First-principles data

Q: What does DFT (r2SCAN) give for B_Si substitutional defect at the Σ9 (221)/[1-10] symmetric tilt GB in fluorite CoSi2 (2.36 solutes per nm² of boundary)?
A: The nearest-neighbor B-Co distance (shortest) is 2.02 Å, the nearest-neighbor B-Si distance (shortest) is 2.11 Å, the net Bader charge of the B solute atom is -0.61 e and the extra boundary-normal displacement of the grains compared with the clean boundary (positive = expansion) is -0.12 Å.